crystal & space group & case & method & result \\
\hline
hexagonal AlInO$_{3}$ & P6$_{3}$/mmc & -0.75% biaxial strain in the (0001) plane & GGA-PBE & theoretical band gap 2.45 eV \\
rhombohedral ZnPbSeTe & R3m & - & DFT-LDA & density of states N(E) averaged over approximately E$_{F}$ ± 0.2 eV 0.121 states/eV per atom \\